CNC(CH₂)NC adsorbed on Ru(0001) already carrying 3.9 N adatoms per square nanometre, 1.02 nm² cell by rev-vdW-DF2 (remark: the layer rearranges into a higher form than its reference, and a lower one may exist; the search may have missed a lower arrangement of the layer) → d(C_ads–Ru_surf), shortest 2.01 Å, d(N_ads–Ru_surf), shortest 2.17 Å, longest C-N bond length in the adsorbate 1.40 Å, C–C bond length in the adsorbate 1.45 Å, carbon–hydrogen bond length in the adsorbate 1.09 Å